Computed values

DFT (r2SCAN) gives trigonal Co2Ga2Sn (No. 164) a Co 3d electron count per atom (filled states) of 8.0, an EF-referenced center of mass of the occupied Co 3d partial DOS of -1.59 eV, a Ga 4s electron count per atom (filled states) of 1.1, an EF-referenced center of mass of the occupied Ga 4s partial DOS of -6.82 eV, a Ga 4p electron count per atom (filled states) of 2.2 and an EF-referenced center of mass of the occupied Ga 4p partial DOS of -3.88 eV.

DFT (r2SCAN) predicts that tetragonal Y4HfPd15 (No. 123) has an Y 4d electron count per atom (filled states) of 2.0, an EF-referenced center of mass of the occupied Y 4d partial DOS of -2.79 eV, a Hf 5d electron count per atom (filled states) of 2.7, an EF-referenced center of mass of the occupied Hf 5d partial DOS of -3.19 eV, a Pd 4d electron count per atom (filled states) of 9.3 and an EF-referenced center of mass of the occupied Pd 4d partial DOS of -2.70 eV.